Computed values

r²SCAN+rVV10 run on HfSiO4 [I41/amd] finished: density = 6.99 g/cc, formation energy ΔEcp relative to the most competing phases = -50 meV/atom, cohesion energy = 7.33 eV atom⁻¹; vs experiment: density 6.97 g/cm³ (zircon type (hafnon), synthetic)
r2SCAN run on tetragonal Cu2CaO4 [No. 141] finished: average volume per atom = 12.4 Å³/atom